G0W0@r2SCAN gives LiSrBi (space group No. 194) (start: r²SCAN) a smallest direct quasiparticle gap from G0W0 on top of r2SCAN of 1.61 eV and an E_g,dir − E_g (G0W0 on r2SCAN) of 0.01 eV.